DFT results

We ran optB88-vdW on monoclinic HfSnSSe3 (Cm, #8) and found that its density of states within about 0.2 eV of the Fermi level is 0.229 states/eV per atom.
When monoclinic SnSb2O6 (C2/c, #15) (-2.4% biaxial strain in the (001) plane) is calculated with DFT (PBEsol), the volume is 12 Å³/atom.
We ran N12 on cubic Cu6GeO8 (Fm-3m, #225) (at 6 GPa) and found that its density of states within about 0.4 eV of the Fermi level is 0.430 states/eV per atom.
We ran DFT (PBEsol) on rhombohedral CaSc2FeO6 (R-3, #148) and found that its volume is 12 Å³/atom.